Computed values

We ran r2SCAN meta-GGA on Zn<sub>5</sub>AuCu<sub>2</sub> in I4/mmm, #139 and found that its density ρ is 9.881 g/cm3, its average distance from each atom to its closest neighbor is 2.679 Å, its unit-cell parameter a is 5.388 Å and its average of the 12 shortest interatomic distances from the Zn site is 2.684 Å.